A 2D form of Mo2S2SeTe (#6) (2 monolayers) was studied in PBE+D3(BJ), where its hole mass (harmonic mean over directions) equals 2.094 m_e. Within PBEsol, Ge4STe3 (#6) is found to have a hole mass (harmonic mean over directions) of 0.167 m_e.